{"compound": "NaAgAl2S4 (sodium silver aluminum sulfide)", "space_group": "I-4", "system": "under biaxial strain of -1% in the (001) plane", "method": "N12", "strain energy [meV atom⁻¹]": 0.722, "average in-plane stress (tensile positive) [GPa]": -0.488}